First-principles data

When Sr5Zn2Sn (No. 140) is calculated with r2SCAN, the DOS at E_F is 0.74 per eV per atom.
When Ba3TiTa2O9 (No. 2) is calculated with r²SCAN+U, the average Bader volume of Ba is 21.4 Å^3, the average Bader volume of Ti is 9.1 Å^3, the average Bader volume of Ta is 9.2 Å^3 and the average Bader volume of O is 12.8 Å^3.
When CaScCu4 (F-43m) is calculated with r2SCAN, the Ca 3d PDOS at E_F (states/eV/Ca atom) is 0.49, the Sc 3d PDOS at E_F (states/eV/Sc atom) is 1.21 and the Cu 3d PDOS at E_F (states/eV/Cu atom) is 0.13.
When Sr2Ag7Al3 (No. 10) is calculated with r2SCAN, the bare conduction-electron plasma energy E_p is 5.48 eV, the smallest eigenvalue of the unscreened plasma frequency tensor is 4.29 eV, the lowest plasmon energy is 8.78 eV, the plasmonic figure of merit −ε′/ε″ at 633 nm is 1.3, the solar absorptance α_s (opaque) is 28 % and the visible transmittance T_vis at a film thickness of 10 nm is 45 %.
When Y3CuGe2 (No. 62) is calculated with r2SCAN, the formation enthalpy is -0.82 eV/atom.
We ran r2SCAN on NiCuAl (No. 194) and found that its average interband ε₂ between 800 and 2500 nm is 11.
We ran r2SCAN on BaIr4B4 (No. 86) and found that its B quadrupolar coupling constant C_Q (absolute value) is 1.32 MHz and its highest nuclear quadrupole resonance frequency of boron is 0.725 MHz.
When La2CrGa6 (Fm-3m) is calculated with r2SCAN, the La-site V_zz is -0.29 ×10²¹ V/m², the η_Q(La) is 0.00, the La quadrupolar coupling constant C_Q (absolute value) is 1.43 MHz, the highest nuclear quadrupole resonance frequency of lanthanum is 0.307 MHz, the Cr-site V_zz is 0.53 ×10²¹ V/m² and the η_Q(Cr) is 0.00.
We ran r2SCAN on Ag2GaAl6 (No. 71) (remark: metallic, and in good metals electrons carry most of the heat) and found that its K/G is 4.92, its longitudinal speed of sound is 4.72 km/s, its transverse sound velocity is 1.89 km/s, its Debye sound velocity v_D is 2.14 km/s, its Debye temperature is 249 K and its κ_ph,min is 0.73 W/m·K.
We ran r2SCAN on La2Cu3GaAl4 (No. 115) and found that its La 5d PDOS at E_F (states/eV/La atom) is 0.81, its La 4f PDOS at E_F (states/eV/La atom) is 0.068, its Cu 3d PDOS at E_F (states/eV/Cu atom) is 0.10, its Ga 4s PDOS at E_F (states/eV/Ga atom) is 0.026, its Ga 4p PDOS at E_F (states/eV/Ga atom) is 0.22 and its Al 3p PDOS at E_F (states/eV/Al atom) is 0.34.
We ran r2SCAN on Gd3CuSiS7 (No. 173) and found that its m_e* (DOS) is 1.1 m_e, its conduction band effective density of states N_c at 300 K is 3.1e+19 per cm³, its energy difference from the first conduction band to the next with the same spin is 0.15 eV, its exchange splitting between the conduction band minima of the two spin channels is 0.07 eV, its effective mass (holes) is 1.7 m_e and its hole DOS mass m_dh is 2.0 m_e.
When CaMgO2 (calcium magnesium oxide) (No. 59) is calculated with r²SCAN shifted to the HSE06 gap, the optical absorption edge at 1 μm⁻¹ (direct transitions only) is 6.04 eV, the calculated absorption onset relative to the band gap is 0.09 eV, the optical absorption edge at 10 μm⁻¹ (direct transitions only) is 6.54 eV, the α at 589 nm (direct transitions only) is 0.00 per μm and the limiting efficiency of a 0.5-micrometre-thick solar cell based on the direct absorption spectrum is 0.0 %.
When Ba2SnS4 (No. 33) is calculated with r²SCAN+rVV10, the electron effective mass m_e* along the a direction is 3.3 m_e, the effective electron mass in the b direction is 5.2 m_e and the electron effective mass along [001] is 8.8 m_e.
When RbPbCrCl6 (No. 149) is calculated with r²SCAN+U+rVV10, the Rb-site V_zz is -1.40 ×10²¹ V/m², the η_Q(Rb) is 0.00, the Rb quadrupolar coupling constant C_Q (absolute value) is 4.53 MHz, the highest nuclear quadrupole resonance frequency of rubidium is 2.27 MHz, the Pb-site V_zz is 10.7 ×10²¹ V/m² and the η_Q(Pb) is 0.01.
We ran HSE06 on Li3Y3SnS8 (No. 166) and found that its calculated energy gap is 1.68 eV.
When RhIrO4 (I41md) is calculated with r2SCAN, the reflectance at 450 nm is 26 %, the reflectance at 550 nm is 22 %, the reflectance at 633 nm is 23 % and the reflectance at 650 nm is 24 %.
We ran r2SCAN on the 121Sb Mössbauer spectrum of half-Heusler MnCoSb and found that its isomer shift (IS) at the Sb site relative to InSb is 2.34 mm/s and its nuclear quadrupole coupling constant of antimony is 0.00 mm/s.
We ran HSE06 on Sr3MgRu2O9 (No. 14) and found that its calculated minimum direct energy gap is 2.57 eV.
We ran r2SCAN on Ni5AlSi2 (No. 55) and found that its spectral width of the indefinite-permittivity range is 0.00 eV and its average interband ε₂ between 800 and 2500 nm is 35.
We ran r2SCAN on Zr6PdIn (No. 200) and found that its B_0 is 108 GPa.
We ran r²SCAN+rVV10 on Cs3AuIBr (No. 11) and found that its mean net atomic charge of Cs from Bader analysis is 0.79 e, its mean net atomic charge of Au from Bader analysis is -0.71 e, its mean net atomic charge of I from Bader analysis is -0.83 e and its mean net atomic charge of Br from Bader analysis is -0.84 e.
When Cs2CdZnF6 (No. 225) is calculated with r2SCAN, the average Bader volume of Cs is 29.2 Å^3, the average Bader volume of Cd is 14.1 Å^3, the average Bader volume of Zn is 8.8 Å^3 and the average Bader volume of F is 13.6 Å^3.
We ran r2SCAN on Sr4ZnIn (P4/mmm) and found that its B_0 is 19 GPa.
We ran r²SCAN+rVV10 on AsP (P21/m) and found that its real part of the dielectric function at 633 nm is 14 and its imaginary permittivity ε″ at 633 nm is 2.5.